{"compound": "Hf3CuC", "space_group": "Cmcm", "method": "r2SCAN", "volume per atom [Å^3/atom]": 16}
{"compound": "InSO3H", "space_group": "P-1", "method": "HSE06", "remark": "doubtful: it includes the strain energy of another functional's geometry", "formation energy [eV per atom]": -1.0}